Computed values

r2SCAN run on Ga dangling bond (backed by three As) with added OH near the interface of HfO2 on GaAs(110), GaAs side of interface 2, the lower (110) face of GaAs against HfO2, 0.9 Å in (remark: one site in one model; the passivant also bonds to other atoms; this method missed its lab check) finished: d(O-H), q = 0 = 0.968 Å, ν̃_harm(O-H), charge state 0 = 3692 cm⁻¹, anharmonic O-H stretch wavenumber, charge state 0 = 3490 cm⁻¹, harmonic O-D bond-stretching wavenumber, charge state q = 0 = 2688 cm⁻¹, anharmonic stretch wavenumber of the O-D bond, charge 0 = 2581 cm⁻¹
r2SCAN run on regular Ge-Ge bond plus H near the GeO2-on-Ge(001) interface, in the germanium, 1.1 Å away from interface 1 (remark: one site in one model; the passivant doesn't stay bonded at the defect; the defect moves or rebonds away from this site; this method missed its lab check) finished: d(O-H), q = -1 = 0.973 Å, ν̃_harm(O-H), charge state -1 = 3557 cm⁻¹, anharmonic O-H stretch wavenumber, charge state -1 = 3313 cm⁻¹, harmonic O-D bond-stretching wavenumber, charge state q = -1 = 2590 cm⁻¹, anharmonic stretch wavenumber of the O-D bond, charge -1 = 2461 cm⁻¹
r2SCAN run on an O vacancy with added H near the interface of amorphous SiO2 on amorphous InGaZnO4, 1.5 Å into the amorphous SiO2 from interface 2 (remark: one site in one model; the passivant doesn't stay bonded at the defect; this method missed its lab check) finished: d(O-H), q = +3 = 0.982 Å, ν̃_harm(O-H), charge state +3 = 3343 cm⁻¹, anharmonic O-H stretch wavenumber, charge state +3 = 3046 cm⁻¹, harmonic O-D bond-stretching wavenumber, charge state q = +3 = 2434 cm⁻¹, anharmonic stretch wavenumber of the O-D bond, charge +3 = 2277 cm⁻¹
r2SCAN run on Ge dangling bond (backed by two Si and one Ge) with added OH near the interface of SiO2 on relaxed Si0.5Ge0.5(001), in the Si0.5Ge0.5, 0.5 Å away from interface 2 (remark: one site in one model; this method missed its lab check) finished: d(O-H), q = 0 = 0.964 Å, ν̃_harm(O-H), charge state 0 = 3782 cm⁻¹, anharmonic O-H stretch wavenumber, charge state 0 = 3611 cm⁻¹, harmonic O-D bond-stretching wavenumber, charge state q = 0 = 2753 cm⁻¹, anharmonic stretch wavenumber of the O-D bond, charge 0 = 2662 cm⁻¹
r2SCAN run on V_O–2H complex near the Al2O3/GaN(0001) interface, amorphous Al2O3 on GaN(0001) (Ga face), interface no. 1, 2.7 Å from the interface into the Al2O3 (remark: one site in one model; this method missed its lab check) finished: d(O-H), q = +2 = 0.973 Å, ν̃_harm(O-H), charge state +2 = 3656 cm⁻¹, anharmonic O-H stretch wavenumber, charge state +2 = 3482 cm⁻¹, harmonic O-D bond-stretching wavenumber, charge state q = +2 = 2662 cm⁻¹, anharmonic stretch wavenumber of the O-D bond, charge +2 = 2568 cm⁻¹